Task: estimate the TASK result for a missing Si atom close to the Si<sub>4</sub>O<sub>5</sub>N<sub>2</sub>/Si(001) heterointerface (3.3 Å into the Si from interface 2, at a site bonded to 4 Si) (remark: one site in one model; one charge is only metastable; includes a wider rearrangement of the stack; the carrier is trapped on other atoms nearby; its rebonding leaves an atom further out short of a bond; not converged with the cell's size; a broken-symmetry spin state; the same calculation in HSE06 missed its lab check).
Answer: trap energy E<sub>T</sub> − E<sub>V</sub> for the 0/-1 transition, referenced to the Si valence band 1.01 eV